formula; space group; system; theory; remark; result
amorphous phase of In-Ga-Zn-O with 1:1:2 cation stoichiometry; -; "H atom (neighbours Zn at 1.63 Å (which has 2 O), Ga at 1.77 Å (4 O); nearest O at 2.38 and 2.54 Å) at an O vacancy with one H 2.1 Å away (charge 0; as H on metal; the missing O was bonded to 1 In, 1 Ga and 2 Zn; the metals nearest to the vacant site are Zn at 1.6 Å, Zn at 1.9 Å, In at 2.2 Å, Ga at 3.0 Å and Ga at 3.5 Å)"; r²SCAN; "a learned potential made the glass; it may ionize in a larger cell; this form is never the stable one in HSE06"; net s spin on the atom (in its PAW sphere) 0.023 electrons
4H-SiC; -; point defect Hg_Si, 4H polytype, charge -1, spin 1/2, on the hexagonal site of Si, about C1 symmetry, nucleus: Si with 4 C at 1.85 to 1.90 Å, 5.01 Å from the atom with the most spin; HSE; "rough, as it's sensitive to the k-mesh; the isotropic part lacks core polarization"; "principal ²⁹Si hyperfine value (smallest in size) 12.7 MHz; principal ²⁹Si hyperfine value (middle in size) 16.7 MHz; principal ²⁹Si hyperfine value (largest in size) 17.2 MHz"
Ho:ZrO₂ in the antipolar Pbca phase, 6.25 cation% Ho, with compensating V_O on 1.56% of O sites; -; zero stress, one Zr₃₀Ho₂O₆₃ special quasirandom structure (SQS); DFT-LDA; not checked against measurements; energy relative to the polar Pca21 phase -8.6 meV per formula unit
intergranular diffusion of Al along the Σ5 (001) twist grain boundary of fcc Rh; -; -; GGA-PBEsol; the same calculation in r2SCAN missed its lab check; "energy of the substitutional Al above the most stable state of Al there 0.00 eV; energy of the pair of substitutional Al and a vacancy on Rh sites above the most stable state of Al there 1.21 eV; energy of the Al interstitial or interstitialcy above the most stable state of Al there 1.41 eV"
zb-AlN:B,La with B on 12.5% and La on 12.5% of cation sites; -; zero stress, one Al₃₆B₆La₆N₄₈ special quasirandom structure (SQS); r²SCAN+rVV10; not checked against measurements; lattice constant a 4.450 Å
monoclinic HfO2; P21/c; In on Hf's site next to interstitial H, charge -1, spin 1/2, about C1 symmetry, nucleus: Hf with 7 O at 2.05 to 2.23 Å, 3.35 Å from the atom with the most spin; PBEsol on HSE06 geometries; this charge is never the stable one; net spin on the atom (in its Voronoi cell) 0.040 electrons
the reaction Ir(hfac)(CO)2(g) + BH3(g) → Ir(s) + BH2OC(CF3)(CHC(CF3)(O))(g) + 2 CO(g) + 1/2 H2(g); -; hfac: hexafluoroacetylacetonate; CCSD(T) with measured sublimation enthalpies; -; reaction enthalpy at 298 K -0.71 eV
wurtzite ZnO doped with Zr (2.08% of cation sites), charge-compensated by cation vacancies (2.08% of cation sites); -; stress-free, single Zn₄₆ZrO₄₈ special quasirandom structure, collective polarization reversal through the hexagonal-BN-like intermediate; GGA-PBEsol; not checked against measurements; "switching barrier 95.7 meV per formula unit; energy of the reversed state relative to the start, with the dopants left in place 1.1 meV per formula unit; spontaneous polarization (half the charge switched along c) 79.9 μC/cm²"
interstitial N at the coincidence interface of Si-terminated CoSi2(111) with β-Si3N4(0001); -; one solute per 0.49 nm² of interface, lattice-matched at 4:1 surface cells with a 0° twist, mismatch strain of -1.2% and -1.2% taken up by Si₃N₄; GGA-PBEsol; "not checked against measurements; an idealized interface, with no sites tried inside the Si3N4; depends on the coverage, as the cell is narrow"; segregation energy from its most stable form, which pushes one Co off its site into an interstice, in bulk CoSi2 (negative if bound) (most stable site) -1.43 eV
AlClF₂ adspecies on the Al termination of NiAl(100); -; -; rev-vdW-DF2; this method missed its lab check; "adsorption energy (negative if bound) -2.73 eV; formation energy (against Al(s), HCl(g), HF(g) and H2(g)) -6.21 eV"
Re_6 cluster on the clean TiC(100) surface; -; unreacted adsorbed state; GGA-PBEsol; the same calculation in r2SCAN+rVV10 missed its lab check; energy of the heaped or upright form less the flat-lying form 1.49 eV
orthorhombic Pca2₁ ZrO₂; -; (101) film biaxially strained by +3%, P reversal in 32 f.u., lowest path found, path unconstrained; HSE06 on r²SCAN+rVV10 geometries; -; theoretical band gap (at the transition state) 5.48 eV
interstitial O atom close to the interface of amorphous HfO₂ with single-layer WSe₂; -; 0.1 Å into the monolayer WSe2 from interface 1, bonded to 1 Hf + 1 Se at charge 0, bonded to 3 Hf at charge -2; HSE06+D3(BJ); "one site in one model; shallow levels aren't counted; the defect moves or rebonds away from this site; its depth differs with its charge"; stable charge across the gap of monolayer WSe2 -2 e
clean InSb(110); -; "reaction Si2H6(g) → SiH3* + SiH3* (dissociative adsorption; SiH3 goes to the In atom and SiH3 to the Sb atom) at two bonded surface atoms (bare In and bare Sb), 1.80 nm² cell"; ωB97M-V//r²SCAN+rVV10; r2SCAN+rVV10 missed its lab check on barriers; "activation barrier (from the adsorbed state) 1.89 eV; transition-state energy (relative to the separated reactants) 1.28 eV; reverse barrier 2.11 eV; overall barrier (largest rise from any state to a later one) 1.89 eV"
SiCl₄ on Ni-terminated δ-Ni₂Si(100) (b < a < c setting) with 13.4 Si nm⁻² preadsorbed; -; periodic surface cell of 1.05 square nanometres; rev-vdW-DF2; "this method missed its lab check on clean surfaces; it binds differently on the clean surface"; change in adsorption energy from the clean surface (positive if weaker) 0.51 eV
Al(CH3CH(CH2)CH3)3 adsorbed on Al-terminated θ-CuAl2(001) precovered with 7.1 Cl per nm²; -; periodic surface cell of 1.83 square nanometres; optB88-vdW//rev-vdW-DF2; "a rough estimate, and no saddle; the path's top lies elsewhere"; energy to press the molecule through the layer, relative to the gas 0.40 eV
hydroxylated α-Al₂O₃(11̄02) surface with 4.1 terminal and 4.1 bridging OH groups per nm²; -; "band of the bend of OH bonded to three Al (the higher in wavenumber of 2 such; 4 modes per cell) at the reacting site before the step O-H* + HfCl4 → O-HfCl3* + HCl, slab model with a cell area of 1.2 nm²"; rev-vdW-DF2; such values missed their lab check in r2SCAN+rVV10; harmonic wavenumber (intensity-weighted mean) 1237 cm-1
non-polar orthorhombic (Pbcn) HfO2 with S on 6.25% of the anion sites; -; no applied stress or strain, modeled with a Hf₃₂O₆₀S₄ cell; HSE06 on r²SCAN+rVV10 geometries; not checked against measurements; energy relative to the polar Pca21 phase -53.6 meV per formula unit
amorphous phase of In-Ga-Zn-O with 3:2:1 cation stoichiometry; -; "Zn atom (bonded to 4 O; 3.64 Å from the defect) at interstitial H (charge +1; as a hydroxyl; nearest metals In at 2.6 Å, In at 2.7 Å, In at 2.7 Å, Ga at 2.8 Å and In at 3.0 Å)"; r²SCAN; "such values missed their lab check; a learned potential made the glass"; "quadrupole coupling C_Q of ⁶⁷Zn 22.8 MHz; field-gradient asymmetry η 0.62"
O(ads) on the Pd (111) facet; -; weakest-bound O at 5.0 atoms/nm² (3/cell), most stable site, others still adsorbed; rev-vdW-DF2; -; "largest displacement of a host atom (in the cell, from all its O atoms together) 0.05 Å; strain energy of the host lattice (in the cell, from all its O atoms together) 0.06 eV"
shorted MIM capacitor with a wurtzite Al₀.₆₇Sc₀.₃₃N(0001) dielectric and Mo(110) electrodes; -; 8 cation planes thick, ordered alloy with zigzag chains of the rarer cation, bcc Mo strained to fit the film, single domain, with Si in place of all the outermost cations at its top interface, at the bottom electrode; TASK on r²SCAN+rVV10 geometries; "the same calculation in r2SCAN+rVV10 missed its lab check; an interface reacted; includes any change in the interface's bonding"; change in the electron barrier on polarization switching (pointing away from the electrode minus toward it) -0.36 eV
CuCl(110) slab; -; reaction Cu* + Cl* + N2H4(g) → Cu vacancy + CuCl(N2H4)(g) at a top Cu atom (originally bonded to 3 Cl), in-plane supercell area: 1.60 nm2; r²SCAN+rVV10; "not checked against measurements; the whole slab distorted, so it may not be the real surface"; overall reaction energy per atom removed 0.97 eV
(111) face of bare aluminum; -; ordered monolayer of the amine C12H27N (R-NH2 → RNH2*, R = dodecyl), 4.15 × 10¹⁴ molecules/cm², 2 per cell; BEEF-vdW on rev-vdW-DF2 geometries; "not checked against measurements; a thicker slab binds a little more weakly"; reaction energy per molecule (from the uncoated surface and the gas, negative if favourable) -0.96 eV
gaseous Re(SiH3)Cl4; -; -; PW6B95-D3(BJ)//ωB97X-D3(BJ); "the singlet is spin-contaminated, so the true gap may be twice this; strong spin-orbit coupling is left out"; energy of the singlet relative to the triplet 28.6 kJ/mol
α-quartz GeO2; P3121; P on Ge's site next to a vacancy of O, charge -1, C1 symmetry, local vibrational mode: the 2nd highest of 7, mainly a stretch of O-P; r²SCAN; its lab check passed, but had no case like this; "harmonic wavenumber 1058 cm-1; harmonic wavenumber (¹⁸O in place of ¹⁶O at an O 1.55 Å from the defect's P) 1023 cm-1"
3C-GaP; -; Te_P–Si_Ga complex, charge state 0; r²SCAN; -; "Bader charge of P (mean over 3 atoms 2.5 Å from the defect's centre) -1.00 e; Bader charge of Ga (mean over 3 atoms 3.8 Å from the defect's centre) 0.75 e; Bader charge of Ga (mean over 2 atoms 3.9 Å from the defect's centre) 0.80 e; Bader charge of Ga (mean over 3 atoms 4.1 Å from the defect's centre) 0.80 e; Bader charge of P (mean over 3 atoms 4.8 Å from the defect's centre) -0.79 e; Bader charge of P (mean over 2 atoms 6.2 Å from the defect's centre) -0.80 e"
sigma-9 (114)[11̄0] symmetric tilt grain boundary in bcc W containing Zn; -; solute on the W site 2.1 Å away from the interface plane, boundary area of 0.85 nm² per solute atom; r²SCAN; this method missed its lab check; segregation energy from a substitutional site in bulk W (negative if bound) -0.21 eV
vapor-phase ligand metathesis of TiHF₃ with BH₃ giving TiH₂F₂ and BH₂F; -; -; ωB97X-D3(BJ); -; "Ti-F distance (reacting bond in the first reactant) 1.75 Å; Ti-F Mayer bond order (reacting bond in the first reactant) 0.98; Hirshfeld charge on the Ti in the first reactant 0.75 e; B-H distance (reacting bond in the second reactant) 1.20 Å; B-H Mayer bond order (reacting bond in the second reactant) 0.98; Hirshfeld charge on the B in the second reactant 0.18 e"
As-doped InSb (F-43m, 4.5×10²⁰ cm⁻³, 3.12% of Sb sites substituted); -; ordered neutral dopants, r2SCAN+rVV10 lattice parameters of the pristine host, spin-orbit coupling neglected; LAK on r²SCAN geometries; the same calculation in HSE06 missed its lab check; theoretical change in the band gap on doping (between the host-like band edges) -0.063 eV
ZB GaAs; -; point defect O_As, spin-polarized, total moment 1 μB at charge state 0 and 0 μB at charge state -1; r²SCAN; one charge is never the lowest (negative U); "mass-weighted displacement ΔQ between the charge states (0/-1) 10.64 amu^½ Å; largest displacement of an atom between the charge states (0/-1) 1.01 Å"
rock-salt MgO; -; Hᵢ–F_O complex, charge +1, spin 1/2, about C3v symmetry, nucleus: Mg with 1 H at 2.00 Å and 6 O at 2.08 to 2.16 Å, 2.0 Å from the atom with the most spin; PBEsol on HSE06 geometries; "this charge is never the stable one; the isotropic part lacks core polarization"; "isotropic ²⁵Mg hyperfine coupling a 2.68 MHz; axial ²⁵Mg hyperfine coupling b (A∥ = a + 2b) -0.22 MHz"
SnSSe(Se-Sn-S)/ZrS₂ on sliding AbC AbC → AbC BcA, SnSSe on top and its atoms listed from the bottom; -; atomic planes listed from the bottom, A/B/C for anions, layers strained to share one in-plane unit cell; rev-vdW-DF2; "not checked against measurements; sensitive to the choice of valence shells"; "interlayer binding energy (in AbC AbC stacking) 18.44 meV/Å²; sliding barrier (out of AbC AbC stacking) 22.12 meV per unit cell; sliding barrier per area (out of AbC AbC stacking) 1.860 meV/Å²; sliding barrier (out of AbC BcA stacking) 4.86 meV per unit cell; peak interlayer shear stress (out of AbC AbC stacking) 356 MPa"